Calculated properties

CrCsF$_{6}$Sr (Imma) was studied in r2SCAN+U, where its electrons per atom (filled shells, Cs 5p) equals 6.0, its band centre from the valence band top (filled shells, Cs 5p) equals -5.99 eV, its electrons per atom (filled shells, Cr 3d) equals 3.9, its band centre from the valence band top (filled shells, Cr 3d) equals -2.12 eV, its electrons per atom (filled shells, F 2p) equals 5.7 and its band centre from the valence band top (filled shells, F 2p) equals -3.26 eV.
K4AtO6 (R-3c) was studied in DFT (r2SCAN), where its electrons per atom (filled shells, K 3p) equals 6.0, its band centre from the Fermi level (filled shells, K 3p) equals -11.74 eV, its electrons per atom (filled shells, At 6p) equals 1.5, its band centre from the Fermi level (filled shells, At 6p) equals -4.80 eV, its electrons per atom (filled shells, O 2p) equals 5.0 and its band centre from the Fermi level (filled shells, O 2p) equals -1.48 eV.
Within r2SCAN+U, AlF$_{6}$GaV (P312) is found to have an electrons per atom (filled shells, V 3d) of 3.4, a band centre from the valence band top (filled shells, V 3d) of -0.70 eV, an electrons per atom (filled shells, F 2p) of 5.7 and a band centre from the valence band top (filled shells, F 2p) of -6.39 eV.
C6H13CdNO9 (P21) was studied in r2SCAN+rVV10, where its electrons per atom (filled shells, C 2p) equals 2.3, its band centre from the valence band top (filled shells, C 2p) equals -5.11 eV, its electrons per atom (filled shells, O 2p) equals 4.8 and its band centre from the valence band top (filled shells, O 2p) equals -3.19 eV.